According to r2SCAN ΔSCF on r2SCAN+rVV10 geometries, an N atom (bonded to 2 C and Si, and to Si of the surface) of intact adsorbed SiMe3(NEt2) on dried amorphous SiO2, with strained, exposed Si and 1.4 free OH per nm² (coverage 0.69 per nm²) (remark: not checked against measurements; one small patch, and a learned potential made the glass; the surface is metastable, as it has a lower form) has a core-level N 1s binding-energy shift (relative to N bonded to 2 C and Si in gaseous SiMe3(NEt2)) of 2.45 eV, an initial-state part of the N 1s shift (relative to N bonded to 2 C and Si in gaseous SiMe3(NEt2)) of 3.54 eV and a final-state (screening) part of the N 1s shift (relative to N bonded to 2 C and Si in gaseous SiMe3(NEt2)) of -1.09 eV.
According to PBEsol ΔSCF on r2SCAN geometries, nitrogen on the silicon site in beta-Si$_3$N$_4$ (space group P6$_3$/m) (charge -1, atom: N with 2 Si at 1.62 to 1.63 Å, 1.8 Å from the defect) (remark: such values missed their lab check) has a N 1s core-level shift relative to the same site in the perfect crystal of -2.88 eV and a N 1s XPS chemical shift vs. the mean of all nitrogen sites in the defect-free crystal of -3.16 eV.